DFT results

* W₂VSi₂ [P4/mbm]: vdW-DF-cx density of states within about 0.2 eV of the Fermi level 0.796 states/eV per atom